First-principles data

Ag2MgGeTe4 in I-42m, temperature: 900, bands: hse06, doping: 19 by Boltzmann transport in two models of scattering (r2SCAN's bands fitted to HSE06's, with spin-orbit coupling) => two-signed Seebeck coefficient at 900 K -70 μV/K